- a free-standing (110) film of 6 cation layers cut from tetragonal (P42/nmc) HfO2, indexed on a 3.6 × 3.6 × 5.2 Å cell, with 2 × (O added as a peroxide) on each face per 26 Å² cell: LDA on r2SCAN+rVV10 geometries (remark: not checked against measurements) surface energy σ (mean of both faces, relative to the crystal and free O2 at 0 K) 1.6 J/m², formation energy relative to monoclinic P21/c bulk and gas-phase O2 at 0 K 534.8 meV per cation, ΔE_bulk of the parent phase relative to the m-phase (P21/c) 114.6 meV per cation, abs(E_vac(top face) − E_vac(bottom face)) 0.01 eV
- substrate-free Hf0.5Zr0.5O2 film with a thickness of 6 cation layers, cut parallel to the (100) plane of the polar Pca21 crystal, P ∥ c, alternating Hf/Zr planes, ε_biaxial = +3%, clean: r2SCAN on r2SCAN+rVV10 geometries (remark: not checked against measurements; it may have no barrier to the lower form; only metastable) surface energy σ (mean of both faces, relative to the equally strained crystal) 1.8 J/m², energy above the unstrained bulk P21/c phase 634.9 meV per cation, vacuum level difference between the polar faces (positive minus negative) 0.48 eV
- slab model of the monoclinic ZrO2 (110) surface (P21/c, free-standing, 8 cation layers), 1 NH3(ads) per side per cell, cell area 39 Å²: LDA on r2SCAN+rVV10 geometries (remark: not checked against measurements) surface energy σ (mean of both faces, relative to the crystal and free NH3 at 0 K) 0.8 J/m², formation energy relative to monoclinic P21/c bulk and gas-phase NH3 at 0 K 252.4 meV per cation, [E(slab + n NH3) − E(bare slab) − n E(NH3)]/n -1.741 eV